Task: estimate the r2SCAN result for a neutral S vacancy (next to 4 Zn) in CdZn2S3 in I-4m2 (30-atom cell).
Answer: average nearest-neighbor outward relaxation at the defect site -0.220 Å and largest displacement magnitude among host-lattice atoms 0.553 Å

Q: What does r2SCAN give for neutral $\mathrm{Ru_{Pt}}$ in PtRu$_3$ in Imm2, no. 44 (supercell of 36 atoms)?
A: The average nearest-neighbor outward relaxation at the defect site is -0.027 Å and the largest displacement magnitude among host-lattice atoms is 0.037 Å.

Task: estimate the PBE result for neutral $\mathrm{V_{Hf}}$ (4-fold site) in Hf$_2$O$_8$TiZr in I$\bar{4}$, no. 82 (supercell of 24 atoms).
Answer: average nearest-neighbor outward relaxation at the defect site 0.284 Å and largest displacement magnitude among host-lattice atoms 0.378 Å

Q: What does PBEsol give for a neutral Au vacancy defect in KRb2Au3Sb2 in R-3m, rhombohedral (32-atom simulation cell)?
A: The average nearest-neighbor outward relaxation at the defect site is 0.327 Å and the largest displacement magnitude among host-lattice atoms is 0.514 Å.

Task: estimate the PBEsol result for neutral $\mathrm{V_{O}}$ (next to 2 Ge) in Ge$_3$N$_4$O$_2$Si in P1, no. 1 (supercell of 30 atoms).
Answer: average nearest-neighbor outward relaxation at the defect site -0.268 Å and largest displacement magnitude among host-lattice atoms 0.309 Å

Task: estimate the PBE result for neutral $\mathrm{V_{Hf}}$ in ordered Hf$_{0.5}$Ti$_{0.5}$O$_2$ in P$\bar{4}$2$_1$m, no. 113 (supercell of 24 atoms).
Answer: average nearest-neighbor outward relaxation at the defect site 0.186 Å and largest displacement magnitude among host-lattice atoms 0.476 Å

Task: estimate the PBEsol result for neutral $\mathrm{V_{O}}$ in CdNiO$_2$ in R$\bar{3}$m, no. 166 (supercell of 32 atoms).
Answer: average nearest-neighbor outward relaxation at the defect site -0.091 Å and largest displacement magnitude among host-lattice atoms 0.130 Å

Q: What does PBE give for a neutral As vacancy in skutterudite CoAs3 in Im-3 (32-atom cell)?
A: The average nearest-neighbor outward relaxation at the defect site is 0.050 Å and the largest displacement magnitude among host-lattice atoms is 0.424 Å.

Task: estimate the PBEsol result for neutral $\mathrm{V_{O}}$ in wurtzite cadmium monoxide (supercell of 36 atoms).
Answer: average nearest-neighbor outward relaxation at the defect site -0.243 Å and largest displacement magnitude among host-lattice atoms 0.314 Å

Q: What does LDA give for neutral $\mathrm{V_{F}}$ (next to 1 Sn) in F$_{12}$GeSnTl$_4$ in P$\bar{3}$m1, no. 164 (supercell of 36 atoms)?
A: The average nearest-neighbor outward relaxation at the defect site is -0.101 Å and the largest displacement magnitude among host-lattice atoms is 0.374 Å.

Task: estimate the PBEsol result for neutral $\mathrm{V_{Se}}$ in B1 barium monoselenide (supercell of 32 atoms).
Answer: average nearest-neighbor outward relaxation at the defect site 0.067 Å and largest displacement magnitude among host-lattice atoms 0.067 Å

Q: What does PBEsol give for neutral $\mathrm{V_{Se}}$ in Se$_2$Sr in I4/mcm, no. 140 (supercell of 24 atoms)?
A: The average nearest-neighbor outward relaxation at the defect site is -1.156 Å and the largest displacement magnitude among host-lattice atoms is 1.156 Å.

Q: What does PBEsol give for neutral $\mathrm{V_{N}}$ (site 2 of 4) in alpha-trisilicon tetranitride (supercell of 28 atoms)?
A: The average nearest-neighbor outward relaxation at the defect site is -0.076 Å and the largest displacement magnitude among host-lattice atoms is 0.083 Å.

Task: estimate the r2SCAN result for neutral $\mathrm{V_{Ti}}$ in rock salt titanium(III) nitride in Fm$\bar{3}$m, no. 225 (supercell of 32 atoms).
Answer: average nearest-neighbor outward relaxation at the defect site 0.048 Å and largest displacement magnitude among host-lattice atoms 0.064 Å

Q: What does PBE+D3(BJ) give for neutral $\mathrm{V_{W}}$ (site 2 of 2) in MoS$_8$TaW$_2$ in P3m1, no. 156 (supercell of 36 atoms)?
A: The average nearest-neighbor outward relaxation at the defect site is 0.003 Å and the largest displacement magnitude among host-lattice atoms is 0.313 Å.

Q: What does r2SCAN give for a neutral Si-on-Zr antisite in reidite (ZrSiO4) in I41/a (24-atom cell)?
A: The average nearest-neighbor outward relaxation at the defect site is -0.054 Å and the largest displacement magnitude among host-lattice atoms is 0.373 Å.